Computed values

At the r2SCAN meta-GGA level, NaAgLi2ZrO4 (space group Cm, no. 8) shows an average volume per atom of 12 Å^3/atom.